Computed values

Compound, Symmetry, Functional, Volume [Å³/atom]
Au1 Co1 Cu1, #156, MS-B86bl, 14